Simulation summary

Within r2SCAN, Sn$_{2}$ZrTiO$_{6}$ (#38) ((001) plane strained biaxially by -0.75%) is found to have a strain energy per atom of 1.457 meV atom⁻¹ and an avg. in-plane stress (+ = tension) of -2.054 GPa.